DFT results

- bare anatase TiO$_{2}$(101) surface, top Ti atom (originally bonded to 5 O) carrying 1 HCOO (the surface has 1 H on its O atoms), 1.55 nm² cell: r²SCAN+rVV10 q$_{Bader}$(Ti) 2.35 e, total ligand charge by Bader partitioning -0.67 e, Δz(Ti), outward positive 0.21 angstrom, smallest bond length linking the titanium atom to the surface 1.82 angstrom, number of remaining Ti–surface bonds 5